Calculated properties

We ran r2SCAN meta-GGA on IrNi6Ag (Fmmm) and found that its unit cell dimension a is 5.261 Å, its b is 7.013 Å, its c-axis lattice parameter is 10.36 Å, its density is 11.34 g cm⁻³, its mean NN distance is 2.455 Å and its mean bond length at the Ag site for 12-fold coordination is 2.611 Å.

When a substitutional aluminum impurity at the gallium site in LaPdGa (P-6m2, #187) (sublattice concentration 1/12) is calculated with TM, the density of states within about 0.4 eV of the Fermi energy is 0.800 states/eV per atom.

When YNiSiN (P4/nmm, #129) is calculated with DFT (PBEsol), the V/N is 13 Å³/atom.

We ran r²SCAN+rVV10 on a neutral O vacancy (site 2 of 2) in Mg2VO3 (Immm) (48-atom cell) and found that its total spin moment ms of the cell is 0.000 μB and its largest atomic spin magnetic moment is 2.275 μB.